AgHf2 (I4/mmm) | DFT (LDA) | DOS within ~0.2 eV of EF: 0.428 states/eV per atom | average band velocity magnitude at EF: 4.705 10⁵ m/s